Ti3WAl4 in No. 12 by BEEF-vdW => density of electronic states g(E) within roughly 0.2 eV on either side of the Fermi level 0.737 states/eV per atom
NbTiMo2 in No. 216, lattice parameters set to NbWMo2 values by LDA (VWN) => density of electronic states g(E) within roughly 0.2 eV on either side of the Fermi level 1.086 states/eV per atom, mean Fermi velocity ⟨vF⟩ 5.178 10⁵ m/s